Task: estimate the HSE06 with spin–orbit coupling result for electrons in KLiTe (P4/nmm).
Answer: Seebeck coefficient at 600 K (doping 1e+18 per cm³) -410 μV/K, Seebeck coefficient at 600 K (doping 1e+19 per cm³) -220 μV/K and Seebeck coefficient at 600 K (doping 1e+20 per cm³) -77 μV/K

Q: What does HSE06 with spin–orbit coupling give for holes in AgCuAl2Se4 (I-42m)?
A: The Seebeck coefficient at 600 K (doping 1e+18 per cm³) is 642 μV/K, the Seebeck coefficient at 600 K (doping 1e+19 per cm³) is 446 μV/K, the Seebeck coefficient at 600 K (doping 1e+20 per cm³) is 262 μV/K and the Seebeck coefficient at 600 K (doping 1e+21 per cm³) is 124 μV/K.

Task: estimate the r²SCAN with spin–orbit coupling result for holes in CaGaN (P4/nmm) (remark: The undoped crystal's own electrons and holes change the coefficient by 10 μV/K or more up to 10²¹ per cm³ at 300 K, up to 10²¹ at 600 K and up to 10²¹ at 900 K, and the second set's often at heavier doping and lower temperature too. Those values, of which some even have their sign reversed, hang on the overlap, and on giving electrons and holes the same relaxation time. r2SCAN can close a real gap. HSE06 gives these bands no gap).
Answer: Seebeck coefficient at 600 K (doping 1e+18 per cm³) -11 μV/K, Seebeck coefficient at 600 K (doping 1e+19 per cm³) -11 μV/K, Seebeck coefficient at 600 K (doping 1e+20 per cm³) -11 μV/K and Seebeck coefficient at 600 K (doping 1e+21 per cm³) -12 μV/K

Q: What does HSE06 with spin–orbit coupling give for n-type carriers in Cs2Se3 (Cmc21, no. 36)?
A: The Seebeck coefficient at 600 K (doping 1e+18 per cm³) is -550 μV/K, the Seebeck coefficient at 600 K (doping 1e+19 per cm³) is -353 μV/K, the Seebeck coefficient at 600 K (doping 1e+20 per cm³) is -169 μV/K and the Seebeck coefficient at 600 K (doping 1e+21 per cm³) is -38 μV/K.

Q: What does HSE06 with spin–orbit coupling give for n-type carriers in copper magnesium tin selenide (I-4, no. 82)?
A: The Seebeck coefficient at 600 K (doping 1e+18 per cm³) is -338 μV/K, the Seebeck coefficient at 600 K (doping 1e+19 per cm³) is -166 μV/K and the Seebeck coefficient at 600 K (doping 1e+20 per cm³) is -99 μV/K.

Q: What does r²SCAN with spin–orbit coupling give for p-type carriers in magnesium dinitrate (Pa-3, no. 205) (remark: The holes are so heavy that they may hop rather than move in bands, which the calculation assumes)?
A: The Seebeck coefficient at 600 K (doping 1e+18 per cm³) is 955 μV/K, the Seebeck coefficient at 600 K (doping 1e+19 per cm³) is 756 μV/K, the Seebeck coefficient at 600 K (doping 1e+20 per cm³) is 558 μV/K and the Seebeck coefficient at 600 K (doping 1e+21 per cm³) is 359 μV/K.

Q: What does HSE give for p-type carriers in ErB2C2 (P4/mbm, no. 127)?
A: The Seebeck coefficient at 600 K (doping 1e+18 per cm³) is -9 μV/K, the Seebeck coefficient at 600 K (doping 1e+19 per cm³) is -9 μV/K, the Seebeck coefficient at 600 K (doping 1e+20 per cm³) is -9 μV/K and the Seebeck coefficient at 600 K (doping 1e+21 per cm³) is -10 μV/K.

Q: What does HSE06 with spin–orbit coupling give for holes in SnTe2S6 (C2/m)?
A: The Seebeck coefficient at 600 K (doping 1e+18 per cm³) is 723 μV/K, the Seebeck coefficient at 600 K (doping 1e+19 per cm³) is 524 μV/K, the Seebeck coefficient at 600 K (doping 1e+20 per cm³) is 326 μV/K and the Seebeck coefficient at 600 K (doping 1e+21 per cm³) is 134 μV/K.